First-principles data

harmonic transition-state theory on r2SCAN+rVV10//rev-vdW-DF2 predicts that the reaction Ni(tmeda)Cl2* + AlI3* → Ni(tmeda)Cl* + AlClI3* on Al-terminated NiAl(100) (tmeda: tetramethylethylenediamine) (remark: the same calculation in rev-vdW-DF2 missed its lab check on barriers; the barrier may be far too high, as the path may not begin at the reactant's lowest pose; only an estimate, as no saddle converged; further bonds break past the saddle) has a log10 of the forward rate constant in s⁻¹ (200 °C, per site at unit coverages) of 8.3, a log10 of the forward rate constant in s⁻¹ (300 °C, per site at unit coverages) of 9.2 and a log10 of the forward rate constant in s⁻¹ (400 °C, per site at unit coverages) of 9.8. HSE06 hybrid DFT predicts that Ca on Ga's site in β-Ga2O3 in C2/m (on the Ga site with 6 O neighbours at a mean 2.00 Å, net spin 1 μB at charge 0 and 0 μB at charge -1) (remark: such energies were too low in their lab check) has a vertical emission energy if radiative (electron capture at charge 0) of 2.12 eV. r2SCAN on r2SCAN+rVV10 geometries gives a surface Ru atom (bonded to 9 Ru, and to Ni of the adsorbate; level with the adsorbate-free surface's top heavy atom; one of 2 alike) beside intact adsorbed NiCp2 on pristine Ru(0001) (coverage = 0.99/nm2) (remark: partly dissociated, with a bond stretched by over 18%) a Bader charge of Ru (ground state) of -0.02 e and a Bader charge of Ru (with the core hole, counting its charge) of -0.32 e. r2SCAN molecular dynamics predicts that the recoil ejection of SiF from the surface of α-quartz SiO$_2$(0001) + 0.7 HF nm⁻² (added to the bare, siloxane-closed surface) (recoil: 23.94 eV to whole SiF, direction: outward normal, Si-O bonds to surface: 3, depth of group's Si below highest atom: 1.52 Å, cell: 1.44 nm², temperature: 0 K, one trajectory) has a rise of the SiF (at 5.48 fs) of 0.53 Å, a rise of the SiF (at 11.2 fs) of 1.02 Å, a rise of the SiF (at 18.69 fs) of 1.53 Å, a rise of the SiF (at 27.58 fs) of 2.04 Å, a rise of the SiF (at 36.5 fs) of 2.50 Å and a rise of the SiF (at 48.49 fs) of 3.07 Å. LAK ΔSCF on r2SCAN geometries predicts that a Ga atom (neighbours O at 1.83, 1.85, 1.85, 2.01 and 2.17 Å; nearest metal Ga at 2.93 Å) in amorphous In-Ga-Zn oxide (In:Ga:Zn = 1:4:1) (defect-free, quenched sample 7) (remark: not checked against measurements; a learned potential made the glass) has a core-level Ga 2p binding-energy shift (relative to its element's mean in the defect-free film) of -0.15 eV. ωB97M-V//ωB97X-D3(BJ) predicts that the gas-phase dissociation Sc(SMe)3⁺ (rearranged) → Sc(SMe)2⁺ + SMe (remark: not checked against measurements) has a dissociation energy at 0 K of 1.69 eV. HISS predicts that the C$_{Al}$–Va$_{O}$ complex in sapphire (Al$_2$O$_3$) (net magnetization 0 μB (q = +3), 1 μB (q = +2), metastable geometry for q = +3) (remark: one charge is never the lowest (negative U); from an extrapolated curve; such barriers missed their lab check, and real ones can be far lower) has a classical capture barrier from the configuration-coordinate curves (electron capture at charge +3) of 1.21 eV. HSE06 on r2SCAN+rVV10 geometries predicts that the zinc blende polymorph of ZnO with an anion-site Se fraction of 4.17% (relaxed lattice, Zn$_{48}$O$_{46}$Se$_2$ simulation cell) (remark: not checked against measurements) has an energy relative to the wurtzite phase of 23.4 meV per formula unit. rev-vdW-DF2 predicts that the surface step Al(CH$_3$)Cl* → AlCl* + CH$_3$* on Al-terminated ZrAl$_3$(110) with the D0₂₃ structure has a Al-C distance in the transition state (breaking bond) of 2.50 Å, a magnitude of the transition state's imaginary frequency (rigid slab) of 77 cm-1, a net Bader charge on the adsorbate in the transition state of -0.82 e and a zero-point correction to the forward barrier of -0.01 eV. rev-vdW-DF2 predicts that solid C10H20ClN2Sb (SMILES CC(C)(C)[N]1C=C[N](C(C)(C)C)[Sb]1[Cl]) (molecular crystal, space group Pbca, 8 formula units per primitive cell) (remark: this method missed its lab check on differences between like compounds; melting and decomposition are ignored; the crystal's bond lengths may be wrong, to judge by measurements; the molecule's bonding changes as it leaves the crystal; this functional's sublimation energies depend on the pseudopotentials) has a log10 of the vapor pressure in Pa (25 °C) of -3.4, a log10 of the vapor pressure in Pa (100 °C) of 0.5, a log10 of the vapor pressure in Pa (150 °C) of 2.3, a log10 of the vapor pressure in Pa (200 °C) of 3.7 and a sublimation temperature at a vapor pressure of 1 Torr of 417 K. RPBE on r2SCAN geometries gives Ru on N's site in Ta4N5 in I4/m (the lowest of the inequivalent sites) (remark: not checked against measurements) a solution energy (against bulk Ru and N2) of 3.50 eV. r2SCAN with semicore states predicts that a Zn atom (bonded to 4 O at 1.88 to 1.97 Å) in amorphous GaZnO_x (Ga/Zn = 1/2) (melt-quench model no. 6, without defects) (remark: such values missed their lab check; a learned potential made the glass) has a quadrupole coupling C_Q of ⁶⁷Zn of 15.9 MHz. LAK on r2SCAN geometries gives an O atom (bonded to 3 In and 1 Ga; 3.39 Å from the defect) at an O vacancy holding one H (charge -1; as H on metal; the missing O was bonded to 1 In, 1 Ga and 1 Zn; nearest metals Ga at 1.7 Å, Zn at 1.7 Å, In at 2.4 Å, Ga at 2.6 Å and In at 2.9 Å) in amorphous InGaZnO4 (remark: such values missed their lab check; a learned potential made the glass; it may ionize in a larger cell; metals trap two of the electrons, and in HSE06 such forms are almost never as stable as charge +1; the sign means little, as η is near 1) a quadrupole coupling C_Q of ¹⁷O of -2.09 MHz. B3LYP-D4/C-PCM gives the first transition state in the aqueous cleavage of the Ti-N bond of Ti(OH)3-NH2 (a cluster model of the oxidised surface of a nitride of Ti) by HO2⁻ (keeping its O-O bond) (3 further explicit waters, etchant at 1 mol/L, a path on which the metal first binds the new group; at this point: Ti-O forms and 2 H transfers) a Ti-N distance (bond to the leaving group) of 2.247 Å, a magnitude of the imaginary frequency of 672 cm-1, a Ti-O distance (forming bond) of 2.503 Å and an angle between the forming bond and the bond to the leaving group of 77 degrees. HSE06 on r2SCAN geometries predicts that an O atom (bonded to 2 Ga and 1 Zn; 3.89 Å from the defect) at interstitial H (charge -1; as a hydroxyl; nearest metals Zn at 2.5 Å, Ga at 2.5 Å, Ga at 2.6 Å, Ga at 2.6 Å and Ga at 2.8 Å) in amorphous GaZnO_x (Ga/Zn = 5/1) (remark: such values missed their lab check; a learned potential made the glass; metals trap two of the electrons) has a quadrupole coupling C_Q of ¹⁷O of 5.58 MHz. LAK on r2SCAN geometries predicts that a Zn atom (bonded to 4 O; 3.46 Å from the defect) at an O vacancy holding one H (charge +1; as H on metal; the missing O was bonded to 2 In and 2 Zn; nearest metals Zn at 1.8 Å, In at 2.0 Å, In at 2.5 Å, Zn at 2.7 Å and In at 3.5 Å) in amorphous InGaZnO_x (In/Ga/Zn molar ratio 2/1/3) (remark: such values missed their lab check; a learned potential made the glass) has a quadrupole coupling C_Q of ⁶⁷Zn of -15.5 MHz.